According to one-shot HSE06 on r2SCAN+rVV10 orbitals and geometries, a freestanding Hf0.5Zr0.5O2 membrane with (110) faces and 16 cation layers, derived from the monoclinic P21/c polymorph (clean surfaces, Hf and Zr occupying alternate lattice planes) (remark: this method missed its lab check; the k-mesh can miss a band edge) has an ionisation energy (from the bulk band edge, face with the higher vacuum level) of 6.97 eV and an ionisation energy (from the bulk band edge, face with the lower vacuum level) of 6.81 eV.